| Formula | Space group | Case | Functional | Remark | Result |
|---|---|---|---|---|---|
| C4H4N6S2 | C2/c | - | HLE16 | doubtful | mean electron effective mass 7.26 m_e |
| ZrTa₄Mo | Amm2 | biaxially strained by -1.5% in the (010) plane | CHGNet 0.3.0 (machine-learned potential) | - | energy relative to the unstrained cell 2.939 meV/atom; mean in-plane stress, positive in tension -1.733 GPa |